First-principles data

the gas-phase ligand exchange Ti(CH3)2Cp2 + Zn(C2H5)2 → Ti(C2H5)(CH3)Cp2 + Zn(C2H5)(CH3) was studied in ωB97X-D3(BJ), where its Ti-C distance (new bond, first product) equals 2.16 Å, its BO_Mayer(Ti–C) of the new bond in product 1 equals 1.04, its q_Ti (Hirshfeld, product 1) equals 0.33 e, its Zn–C internuclear separation for the new bond in the second-listed product equals 1.94 Å, its Zn–C Mayer bond order in the second product (new bond) equals 1.01 and its Hirshfeld charge on Zn in the second product equals 0.48 e.